At the r2SCAN level, P42/nmc tetragonal ZrO$_{2}$ containing 12.5% indium and 12.5% niobium on the metal sites (zero pressure, one Zr$_{24}$In$_{4}$Nb$_{4}$O$_{64}$ SQS) (remark: not checked against measurements) shows a shortest lattice parameter of the pseudocubic cell of 5.090 Å, a median of the three pseudocubic lattice parameters of 5.093 Å and a largest pseudocubic lattice parameter of 5.280 Å.
At the r²SCAN+rVV10 on rescaled rev-vdW-DF2 geometries level, Cu_Si in CoSi$_{2}$(111) (Si-terminated, top-plane site) (remark: the same calculation in rev-vdW-DF2 missed its lab check on pure metals; the thin clean slab is slightly more stable with its upper planes slid) shows a substitution energy of Cu for Si relative to bulk Cu and bulk Si of 1.61 eV and a segregation energy relative to the equivalent site 6.1 Å below the surface (negative if this site is favored) of 0.13 eV.
According to PBE0-D3(BJ)//ωB97X-D3(BJ), the gas-phase dissociative ionization e⁻ + Zn(OSiH3) → Zn⁺ + SiH3O + 2 e⁻ (remark: not checked against measurements) has a thermodynamic threshold (T = 0 K) of 11.29 eV.
According to r²SCAN on r²SCAN+rVV10 geometries, a C atom (in C3H5O2; bonded to 3 H and C) of reacted EtCOOH (split into C3H5O2 (on Ti) and H (on Ti)) on bare TiN (100) substrate (θ = 0.86 nm⁻²) (remark: other products may be lower; the hole is probably overscreened in this small cell; a charge-transfer final state, so the main line may lie higher) has a C Bader charge (core-hole state, incl. hole charge) of -1.19 e and a number of electrons gained by the adsorbate on core-hole formation from Bader analysis, which overestimates the charge transfer of 0.58.
At the HSE06 (relaxed in HSE06) level, nitrogen substituting for oxygen in amorphous InGaZnO$_{4}$ with a low density of 5.24 g/cm³ (in place of an O atom that was bonded to two Zn (1.99, 2.00 Å) and two In (2.05, 2.16 Å)) (remark: a learned potential made the glass; not checked against measurements, and a related check on crystals missed; one site in one model) shows a donor ionization energy (0/+1) of 0.87 eV, a (-1/0) acceptor level below the conduction band of 1.07 eV, a (-1/+1) transition level above the valence band of 1.52 eV, a (0/+1) donor level above the valence band of 1.62 eV and an acceptor ionization energy (-1/0) of 1.41 eV.
At the DD-PBE0 + transition-state theory with r²SCAN prefactors level, O vacancy in amorphous In–Ga–O with a cation ratio In:Ga of 3:1 (mean value over samples) (remark: a learned potential made the glass; not checked against measurements) shows a log10 D (cm²/s) at 100 °C, E$_{F}$ at the CBM, with trapping in charge state 0 of -20.6, a log10 D (cm²/s) at 200 °C, E$_{F}$ at the CBM, with trapping in charge state 0 of -16.5, a log10 D (cm²/s) at 300 °C, E$_{F}$ at the CBM, with trapping in charge state 0 of -13.9 and a log10 D (cm²/s) at 400 °C, E$_{F}$ at the CBM, with trapping in charge state 0 of -12.0.
At the PBEsol ΔSCF on r²SCAN+rVV10 geometries level, an N atom (bonded to H and 2 C, and to Ru of the surface) of intact adsorbed imidazole on clean Ru(0001) surface (θ = 0.99 nm⁻²) (remark: its lab check passed, but had no case like this) shows a N 1s binding energy (referenced to the Fermi level, calibrated to one measured line) of 400.29 eV.
At the rev-vdW-DF2//r²SCAN+rVV10 level, the etch step H2O2(g) → H2O (near the surface, with no covalent bond to it) + O (on its neighbour Si and the site's own Si), with the surface's Si-Si (the named bond) parted (the first reaction of H2O2 near the Si-Si back bond of (*Si)SiF3; once the site has reacted with 2 HF) on Si(100)-(2×1), with one H on each dimer atom (1.18 nm² cell) (remark: r2SCAN+rVV10 missed its lab check on barriers; another bond may react more easily) shows an E(TS) − E(adsorbed state) of 0.44 eV, an energy of the transition state relative to the isolated reactants of 0.14 eV, an activation energy of the reverse reaction of 5.47 eV and a maximum energy climb along the reaction path, from any state to a later one of 0.44 eV.